DFT results

O vacancy near the interface between monoclinic HfO2(001) and amorphous SiO2, HfO2 on top, 0.5 Å into the monoclinic HfO2 from interface 2, at a site bonded to 2 Hf + 1 Si | HSE (remark: one site in one model; this method missed its lab check) | isotropic Si-29 hyperfine coupling constant of the atom with the largest spin density, charge state +1: -1385.0 MHz
O vacancy with added 2 H near the interface of HfO2/SiO2 on Si0.75Ge0.25(001) strained to Si, 0.1 Å deep in amorphous SiO2, taking interface 1, its contact with the top (001) face of Si0.75Ge0.25, as the origin | HSE (remark: one site in one model; the passivant doesn't stay bonded at the defect; this method missed its lab check) | isotropic Si-29 hyperfine coupling constant of the atom with the largest spin density, charge state +1: -365.6 MHz
SiO2 on a Si(001) substrate, Si dangling bond (backed by three Si, a model of the Pb1 centre) with added O near the interface, in the silicon, 0.7 Å away from interface 2 | HSE (remark: one site in one model; the passivant also bonds to other atoms; the defect moves or rebonds away from this site; this method missed its lab check) | isotropic Si-29 hyperfine coupling constant of the atom with the largest spin density, charge state 0: -471.5 MHz
Si vacancy near the HfO2/Si(001) interface, 4-fold Si-coordinated site in Si, 8.5 Å away from interface 1, where the upper Si(001) face meets HfO2 | HSE (remark: one site in one model; this method missed its lab check) | isotropic Si-29 hyperfine coupling constant of the atom with the largest spin density, charge state +1: -279.8 MHz
H_i near the SiO2/Si0.75Ge0.25(001) interface, Si0.75Ge0.25 coherently strained to Si, on the a-SiO2 side, 2.0 Å from interface 2, bonds: 1 O at charge +1, 1 H at charge -1 | HSE (remark: one site in one model; the defect moves or rebonds away from this site; this method missed its lab check) | isotropic Si-29 hyperfine coupling constant of the atom with the largest spin density, charge state 0: -274.2 MHz
interstitial H near the interface of nitrided SiO2 on 4H-SiC(11-20), 1.5 Å into the 4H-SiC from interface 2, bonded to 1 N at charge +1, bonded to 2 Si at charge -1 | HSE (remark: one site in one model; this method missed its lab check) | isotropic Si-29 hyperfine coupling constant of the atom with the largest spin density, charge state 0: -1249.3 MHz
Si DB backed by three N atoms near the interface of Si3N4 with the polar faces of GaN, interface 2 between GaN (N face, (000-1)) and amorphous Si3N4, 1.0 Å into the Si3N4 | HSE (remark: one site in one model; this method missed its lab check) | isotropic Si-29 hyperfine coupling constant of the atom with the largest spin density, charge state 0: -939.9 MHz
O vacancy near an interface of the HfO2/SiO2/Si(001) stack, 0.5 Å into the amorphous SiO2 from interface 2, the first interface of SiO2 with HfO2, at a site bonded to 2 Hf + 1 Si | HSE (remark: one site in one model; this method missed its lab check) | isotropic Si-29 hyperfine coupling constant of the atom with the largest spin density, charge state +1: -636.7 MHz